formula, space group, system, functional, remark, formation enthalpy [eV per atom], observed
TiFe2C, Fm-3m, -, DFT-PBE, doubtful: it includes the strain energy of another functional's geometry, 0.5, -
In3AlO6, R3, -, RPBE, doubtful: it includes the strain energy of another functional's geometry, -1.7, -
Ti2CrCN2, P-3m1, -, DFT-PBE, -, -1.0, -
2H-SnS2, P-3m1, -, PBE+D3(BJ), -, -0.5, formation enthalpy = -40 kcal/mol (berndtite)
TaVO5, Pm, -, DFT (r2SCAN), doubtful: it includes the strain energy of another functional's geometry, -2.7, -
TlNbCGe, R3m, -, PET-MAD-S 1.6 (machine-learned potential), -, 0.4, -
Ga3ScO6, R32, -, DFT (r2SCAN), -, -2.5, -
Rb3LiGe4, Pnma, -, DFT-PBEsol, -, -0.2, -
Cd4ZnS5, Imm2, -, DFT-PBE, -, -0.7, -
Mn2Al2PbSi, P4mm, -, MS2, doubtful: it includes the strain energy of another functional's geometry, 0.0, -
GeSi4C5, R3m, -, DFT-PBEsol, doubtful: it includes the strain energy of another functional's geometry, -0.1, -
Cr2AgO4, Fd-3m, -, PBE+U, -, -1.8, -
Cu2NiPb, Fm-3m, -, DFT-PBEsol, -, 0.3, -
Ni3AgCu2Ge2, Pmm2, -, DFT-PBE, -, 0.0, -
rock-salt ZrC, Fm-3m, -, DFT-PBE, -, -0.9, formation enthalpy = -47.7 kcal/mol (cubic)
SnCO4, P21, -, DFT-PBEsol, -, -1.3, -
Ga3AlN4, Cm, Cm order with 33% unlike pairs, PET-MAD-S 1.6 (machine-learned potential), -, -0.9, -
SrCaPt3O8, R3m, -, DFT-PBEsol, doubtful: it includes the strain energy of another functional's geometry, -1.5, -
BaSr2Hf3O9, P4/mmm, -, MACE-MPA-0 (machine-learned potential), -, -3.5, -
anatase-type ZrO2, I41/amd, -, DFT-PBEsol, -, -3.5, "ZrO2 (baddeleyite, P21/c): formation enthalpy = -258.2 kcal/mol, or -3.732 eV/atom"
In2GaP3, P3m1, -, SCAN, doubtful: it includes the strain energy of another functional's geometry, -0.4, -
InGaAs2, C2, C2-ordered, PET-OMAD-S (machine-learned potential), -, -0.2, -
GaVTe4, P2/m, -, optB88-vdW, doubtful: it includes the strain energy of another functional's geometry, -0.2, -
TiNbS4, P21/c, -, PET-OMat-S (machine-learned potential), -, -1.0, -
TiMo2ReS8, Pmm2, -, DFT (LDA), doubtful: it includes the strain energy of another functional's geometry, -1.0, -
Cs2AgMnF6, Fm-3m, -, RPBE, doubtful: it includes the strain energy of another functional's geometry, -2.2, -
SrSi6N8, Imm2, -, WC, doubtful: it includes the strain energy of another functional's geometry, -1.2, -
Sn4Ge3Si5, Cm, -, AM05, -, 0.2, -
WReS2Te2, P-6m2, -, DFT (r2SCAN), doubtful: it includes the strain energy of another functional's geometry, -0.1, -
MgLa2VO6, R-3, -, PBE+U, -, -3.4, -
AlFeO3, R3c, -, DFT (r2SCAN), not the ground state, -2.5, -
SnSi3C2Ge2, Cmm2, -, DFT (LDA), doubtful: it includes the strain energy of another functional's geometry, 0.4, -